DFT results

GGA-PBEsol predicts that ordered ZnSiP0.5As1.5 [C2] ((001) plane strained biaxially by +3%) has a volume of 21.4 Å³ per atom.
MACE-MPA-0 (machine-learned potential) predicts that BaInPdCd [R3m] has a formation energy of -0.47 eV per atom.
LDA predicts that MgTiIrRh [F-43m] (remark: without LO-TO splitting) has a highest zone-center phonon frequency of 350 cm⁻¹.
r2SCAN+SOC gives TaW3Mo4 [Pmmm] a volume of 16.0 Å³ per atom.